Calculated properties

1. SrCaMgSbAs in #36, at 600 kelvin: r²SCAN+rVV10 lattice contribution to the thermal conductivity along a within one grain of size 100 nm 1.1 W/m-K, lattice contribution to the thermal conductivity along b within one grain of size 100 nm 0.76 W/m-K, grain-interior phonon thermal conductivity parallel to c at 100 nm grain size 0.92 W/m-K
2. iron(III) niobate in #12, at 600 kelvin: r²SCAN+U lattice contribution to the thermal conductivity along a within one grain of size 100 nm 2.9 W/m-K, lattice contribution to the thermal conductivity along b within one grain of size 100 nm 4.6 W/m-K, grain-interior phonon thermal conductivity parallel to c at 100 nm grain size 2.9 W/m-K
3. RbGdS2 in R-3m, at 300 K: r²SCAN+rVV10 lattice contribution to the thermal conductivity along a within one grain of size 100 nm 3.8 W/m-K, lattice contribution to the thermal conductivity along b within one grain of size 100 nm 3.8 W/m-K, grain-interior phonon thermal conductivity parallel to c at 100 nm grain size 1.9 W/m-K
4. Al₄GeS₇ in #31, at 300 kelvin: DFT-r2SCAN lattice contribution to the thermal conductivity along a within one grain of size 100 nm 0.57 W/m-K, lattice contribution to the thermal conductivity along b within one grain of size 100 nm 0.64 W/m-K, grain-interior phonon thermal conductivity parallel to c at 100 nm grain size 0.77 W/m-K
5. gamma0-lithium magnesium orthosilicate, at 600 kelvin: DFT-r2SCAN lattice contribution to the thermal conductivity along a within one grain of size 100 nm 4.4 W/m-K, lattice contribution to the thermal conductivity along b within one grain of size 100 nm 3.9 W/m-K, grain-interior phonon thermal conductivity parallel to c at 100 nm grain size 4.3 W/m-K
6. FeGeF₆ in #2, at 300 kelvin: r²SCAN+U lattice contribution to the thermal conductivity along a within one grain of size 100 nm 3.4 W/m-K, lattice contribution to the thermal conductivity along b within one grain of size 100 nm 3.4 W/m-K, grain-interior phonon thermal conductivity parallel to c at 100 nm grain size 4.0 W/m-K
7. GaPSe₄ in #82, at 300 kelvin: r²SCAN+rVV10 lattice contribution to the thermal conductivity along a within one grain of size 100 nm 2.0 W/m-K, lattice contribution to the thermal conductivity along b within one grain of size 100 nm 2.0 W/m-K, grain-interior phonon thermal conductivity parallel to c at 100 nm grain size 2.9 W/m-K
8. SrGeOSe₂ in #19, at 300 kelvin: DFT-r2SCAN lattice contribution to the thermal conductivity along a within one grain of size 100 nm 1.2 W/m-K, lattice contribution to the thermal conductivity along b within one grain of size 100 nm 0.65 W/m-K, grain-interior phonon thermal conductivity parallel to c at 100 nm grain size 0.65 W/m-K